Simulation summary

* rhombohedral WS₂, isolated sheet, 3-layer slab: HSE06@PBE calculated smallest valence-to-conduction band gap at the same k-point 2.308 eV; vs lab value: bulk WS2 (3R, R3m): smallest direct gap = 2.06 eV (77 K, A exciton transition energy, exciton binding not added)
* In₃P₂Sb (P3m1), (11-20)-oriented surface, 8.6 Å thick: GGA-PBEsol calculated smallest valence-to-conduction band gap at the same k-point 0.998 eV
* Al₅P₂As₃ (R3m), (11-20)-oriented surface, 6.0 Å thick: PBE+D4 conduction band minimum below the vacuum level 5.00 eV
* SrPd₃O₄ (Pm-3n), N_O, sublattice concentration 1/16: r2SCAN meta-GGA a-axis lattice constant 5.852 Å, average distance from the dopant site to its 3 nearest neighbors 1.988 Å, per-atom volume change ΔV/V0 -0.011 %
* Zn₂InGaAl₂O₈ (C2/m): GGA-PBEsol alloy formation enthalpy from the Imma parent compounds ZnInAlO₄ and ZnGaAlO₄ 5.782 meV per atom
* polar orthorhombic HfO₂ (Pca2₁), (100)-oriented surface, 5.2 Å thick: r2SCAN+rVV10 conduction band minimum below the vacuum level 3.17 eV; vs lab value: HfO2 (phase not stated): electron affinity = 2.7 eV
* MoWO₆ (P4mm), W_Mo⁰, relative to the pure elements, supercell of 32 atoms: PET-OMAD-S (machine-learned potential) E_form -0.89 eV
* Y2ScIn2N5 (Immm): MACE-MPA-0 (machine-learned potential) shear modulus (VRH average) 101.9 GPa, isotropic Young's modulus in the Voigt–Reuss–Hill (VRH) scheme 251.5 GPa, frequency of the highest optical mode at Γ in the computed cell 519.0 cm-1, alloy formation enthalpy from the Immm parent compounds Sc₃In₂N₅ and Y₃In₂N₅ 14.16 meV per atom, VRH Poisson's ratio 0.234, longitudinal acoustic velocity (polycrystalline average) 6.742 km/s
* In₂ScAlO₄ (P-3m1), Al_Sc⁰, relative to the pure elements, supercell of 32 atoms: optB88-vdW (remark: doubtful: it includes the strain energy of another functional's geometry) E_form 1.42 eV
* SnSi₁₁ (R3): HSE03 calculated largest energy gap near the Fermi level 0.736 eV, calculated E_gap (HOMO-LUMO) 0.736 eV
* Cu₃Sn (P6₃/mmc), (0001)-oriented surface, 4.2 Å thick: DFT-LDA DOS within ~0.2 eV of EF 0.479 states/eV per atom
* SnPbSTe (Cm), (010)-oriented surface, 8.8 Å thick: HSE06 hybrid DFT valence band maximum below the vacuum level 4.89 eV